When perovskite LaNiO₃ [R3̄c] (+2.4% uniaxial strain parallel to [11̄00]) is calculated with r2SCAN+SOC, the E(ε) − E(0) is 2.851 meV atom⁻¹ and the axial stress under uniaxial loading (tensile positive) is 4.183 GPa.
When SrGe₂I₆ [C2/m] (ε_biax = -2% in the (001) plane) is calculated with LDA, the E(ε) − E(0) is 2.781 meV atom⁻¹ and the average of the two in-plane principal stresses (tension taken as positive) is -0.586 GPa.
We ran GFN1-xTB (tight binding) on gallium indium aluminum nitride (GaIn₃AlN₅) [R3m] (-2.25% uniaxial strain parallel to [112̄0]) and found that its E(ε) − E(0) is 2.477 meV atom⁻¹ and its axial stress under uniaxial loading (tensile positive) is -2.197 GPa.
We ran PBEsol on Ge3Si3N8 [R3] (-3% uniaxial strain along [0001]) and found that its E(ε) − E(0) is 13.37 meV atom⁻¹ and its axial stress under uniaxial loading (tensile positive) is -13.10 GPa.
When Ga₇P₄Sb₃ [R3m] (ε_biax = +0.75% in the (112̄0) plane) is calculated with r2SCAN, the E(ε) − E(0) is 1.028 meV atom⁻¹ and the average of the two in-plane principal stresses (tension taken as positive) is 1.062 GPa.
We ran r2SCAN on CrSi [P213] (+3% biaxial strain in the (111) plane) (remark: doubtful) and found that its E(ε) − E(0) is 26.99 meV atom⁻¹.
We ran r2SCAN on Cu₂In₂Te₃S [C2] (+2.4% [001] uniaxial strain, lateral dimensions fixed) and found that its E(ε) − E(0) is 3.345 meV atom⁻¹ and its axial stress under uniaxial loading (tensile positive) is 1.708 GPa.
We ran PBEsol on C49 zirconium disilicide (+0.75% uniaxial strain parallel to [100]) and found that its E(ε) − E(0) is 0.575 meV atom⁻¹ and its axial stress under uniaxial loading (tensile positive) is 1.506 GPa.
When Cd2Zn4STe2Se3 [Cm] (-2% biaxial strain in the (001) plane) is calculated with PBEsol, the E(ε) − E(0) is 7.301 meV atom⁻¹ and the average of the two in-plane principal stresses (tension taken as positive) is -2.251 GPa.
We ran r2SCAN+D3(BJ) on C₂₀H₁₆Br₂ [P1̄] (ε_biax = +1.6% in the (001) plane) and found that its E(ε) − E(0) is 0.288 meV atom⁻¹ and its average of the two in-plane principal stresses (tension taken as positive) is 0.303 GPa.
We ran PBEsol on Sc₂GeO₅ [C2/c] (+1% uniaxial strain parallel to [010]) and found that its E(ε) − E(0) is 0.693 meV atom⁻¹ and its axial stress under uniaxial loading (tensile positive) is 1.772 GPa.
We ran PBEsol on indium gallium antimonide (In₇GaSb₈) [P4̄m2] (-1.6% uniaxial strain parallel to [110]) and found that its E(ε) − E(0) is 0.903 meV atom⁻¹ and its axial stress under uniaxial loading (tensile positive) is -0.565 GPa.
We ran SOGGA11 on Cd3MgS2Se2 [Cmmm] (+0.5% uniaxial strain along [010]) and found that its E(ε) − E(0) is 0.091 meV atom⁻¹ and its axial stress under uniaxial loading (tensile positive) is 0.609 GPa.
We ran MACE-MPA-0 (machine-learned potential) on the Pd-Ni-Ag compound Pd₉NiAg₂ [P4/mmm] (ε_biax = -3% in the (001) plane) and found that its E(ε) − E(0) is 12.48 meV atom⁻¹ and its average of the two in-plane principal stresses (tension taken as positive) is -4.729 GPa.
We ran OFR2 on In₆P₃AsSb₂ [P3m1] (+2% [0001] uniaxial strain, lateral dimensions fixed) and found that its E(ε) − E(0) is 4.134 meV atom⁻¹ and its axial stress under uniaxial loading (tensile positive) is 1.934 GPa.
We ran MACE-MPA-0 (machine-learned potential) on Nb2Ni7 [C2/m] (+1.5% shear strain between [100] and [010]) and found that its E(ε) − E(0) is 0.860 meV atom⁻¹ and its shear stress τ is 1.485 GPa.